First-principles data

formula; space group; case; functional; remark; result
zinc-blende InP; F-43m; Mo on In's site; HSE06; less sure for a partly filled d or f shell; "E(+/0) - E_VBM 1.01 eV; E_CBM - E(+/0) 0.41 eV"
arsenic selenide; #12; Na at an interstitial site (Naᵢ); DD-RSH-CAM + a hydrogenic model with r2SCAN's band mass; "a lower state may be missing; this method missed its lab check"; "E(+/0) - E_VBM 0.94 eV; E_CBM - E(+/0) 0.00 eV"
alpha-quartz SiO2; P3221; P on Si's site next to a vacancy of O, net spin 0 μB at charge +1 and 1 μB at charge 0, in a metastable form at charge 0; HSE06; -; "E(+/0) - E_VBM 5.57 eV; E_CBM - E(+/0) 2.25 eV"
magnesium oxide; -; Nb dopant on a Mg site (Nb(Mg)), global-minimum configuration found for each charge state; DD-r2SCAN; not checked against measurements; "E(3+/2+) - E_VBM 3.49 eV; pressure coefficient of the (+3/+2) transition level relative to the valence band maximum -20 meV/GPa; ∂(E_CBM − ε(+3/+2))/∂P 85 meV/GPa"
hexagonal lanthana; #164; vacant O site neighboring a Ge dopant on a La site (Vac(O)–Ge(La)), global-minimum configuration found for each charge state; DD-r2SCAN; "its two charges lie on unlike sites or axes; not checked against measurements"; "E(3+/+) - E_VBM 3.30 eV; pressure coefficient of the (+3/+1) transition level relative to the valence band maximum -8 meV/GPa; ∂(E_CBM − ε(+3/+1))/∂P 11 meV/GPa"
FeSi-type ruthenium monosilicide; #198; F at an interstitial site (Fᵢ); DD-RSH-CAM; "an unsure finite-size correction; a level near a band edge may be too shallow; a lower state may be missing; spin-orbit coupling matters here, and is left out; a less sure level; this method missed its lab check"; "E(+/0) - E_VBM 0.18 eV; E_CBM - E(+/0) 0.28 eV"
corundum (aluminum oxide); -; Cr dopant on an Al site (Cr(Al)); DD-RSH-CAM; "less sure for a partly filled d or f shell; the host's gap may be too wide; this method missed its lab check"; "E(+/0) - E_VBM 1.89 eV; E_CBM - E(+/0) 8.09 eV; E(0/−) - E_VBM 6.90 eV; E_CBM - E(0/−) 3.08 eV; E(−/2−) - E_VBM 9.35 eV; E_CBM - E(−/2−) 0.63 eV"
Aurivillius-phase SrBi2Ta2O9; Cmc21; K on Bi's site; HSE06; "the carriers may be the host's own; a charge may not be stable; the host's gap is unsure"; "E(3+/2+) - E_VBM 0.65 eV; E_CBM - E(3+/2+) 3.14 eV"